Computed values

hexagonal Rn (space group P63/mmc); DFT (LDA); volume 54.2 Å³ per atom
orthorhombic HfGaB4 (space group Immm); AM05; formation energy -0.30 eV per atom